Computed values

Crystal  Space group  System  Theory  Remark  B_0 [GPa]
SrHg4Ge3  P4/mmm  -  r²SCAN  -  52
Ni₃GeTe₄  I4̄2m, No. 121  -  PET-OMat-S (machine-learned potential)  -  61
carbon disulphide  P4₂/mnm, No. 136  -  rVV10  -  8
InAlPSb  P3m1, No. 156  -  PBEsol+D3  -  61
Sn₅SiN₈  R3̄m, No. 166  -  PET-OMat-S (machine-learned potential)  -  168
UAg₂Si₂  I4/mmm, No. 139  -  MACE-MPA-0 (machine-learned potential)  -  109
CaBiAsO₆  P312, No. 149  -  SevenNet-0 (machine-learned potential)  -  94
VMo₂O₈  P3̄m1, No. 164  -  MACE-MPA-0 (machine-learned potential)  doubtful: it relaxed to a cell whose proportions differ from the given one's by over 8%  21
TiAu3  Pmmn  -  EAM (force field)  -  145
TiRhCoGa  F-43m  -  HSE06  not the ground state  180
Fe5BGe2  I4/mcm  on the lattice of Fe5BSi2  PBEsol  -  256
Ni2CdZn2Se5  I-4m2  -  PET-OMat-S (machine-learned potential)  -  62
Li₂MgCdBi₂  P4̄m2, No. 115  -  LDA  -  39
FePdNi₂N  P4/mmm, No. 123  -  MACE-MPA-0 (machine-learned potential)  -  178
Zn₄HfGeO₈  C2/m, No. 12  -  SevenNet-l3i5+D3(BJ) (machine-learned potential)  -  156
NbV₂P  Cmcm, No. 63  -  PET-OMat-S (machine-learned potential)  -  193